Cr-Co compound CrCo₅ (#189) / DFT-r2SCAN (remark: doubtful) / heat of formation 0.11 eV atom⁻¹
Zn₂Hg₂S₃Se (#156) / DFT (LDA) / heat of formation -0.59 eV atom⁻¹
Hf-Ta-Ru compound HfTa₂Ru₃ (#123) / DFT-r2SCAN / heat of formation -0.50 eV atom⁻¹
Ag2Ga5Al (I4/mmm) / DFT-r2SCAN / heat of formation 0.13 eV atom⁻¹
Ga3Al2P4N (R3m) / DFT-r2SCAN / heat of formation -0.47 eV atom⁻¹
aluminum tin oxide (Al₂Sn₄O₁₁) (#2) / SCAN+rVV10 (remark: doubtful: it includes the strain energy of another functional's geometry) / heat of formation -2.23 eV atom⁻¹
Mg-Nb-Rh compound MgNb₂Rh₃ (#123) / r2SCAN+rVV10 / heat of formation -0.47 eV atom⁻¹
calcium silver oxide (CaAgO₂) (#12) / vdW-DF2 (remark: doubtful: this method may have relaxed the cell to another structure than the given one) / heat of formation -2.05 eV atom⁻¹
Hg4S2SeTe (Cm) / DFT-HSE06 / heat of formation -0.24 eV atom⁻¹
palladium platinum boride (Pd₇PtB₄) (#8) / DFT-PBEsol / heat of formation -0.30 eV atom⁻¹
cesium zinc fluoride (Cs₂ZnF₄) (#139) / DFT-PBEsol / heat of formation -2.60 eV atom⁻¹
Pd-Hf compound Pd₅Hf (#65) / DFT (LDA) (remark: doubtful: it includes the strain energy of another functional's geometry) / heat of formation -0.65 eV atom⁻¹
MgCdO2 (R-3m) / RPA@r2SCAN / heat of formation -2.11 eV atom⁻¹
magnesium scandium hafnium oxide (MgSc₂HfO₆) (#148) / WC (remark: doubtful: it includes the strain energy of another functional's geometry) / heat of formation -3.45 eV atom⁻¹
Mg-Zr-Rh compound MgZr₂Rh (#99) / optB88-vdW / heat of formation -0.43 eV atom⁻¹
PbSi₅C₆ (#21) / DFT-r2SCAN / heat of formation 0.03 eV atom⁻¹